Calculated properties

Crystal, System, Method, Remark, Shortest bond length O-Zn [Å], Longest bond length O-Zn [Å], Bond length O-Ga (to the adsorbate) [Å]
hydroxylated wurtzite ZnO(0001) surface with 5.6 OH per nm² in bridge sites, "surface O atom (bonded to 2 Zn, and to Ga of the adsorbate; 0.1 Å above the adsorbate-free surface's top heavy atom) beside the adsorbed product of the step O-H* + O-GaMe2* → (O)2GaMe* + CH4 (earlier: GaMe3 binds at O-H and loses Me as CH4), surface concentration Γ = 0.92 nm⁻²", r2SCAN+rVV10, the slab has an unscreened polarization field; the product may have lower forms, 2.02, 2.07, 1.87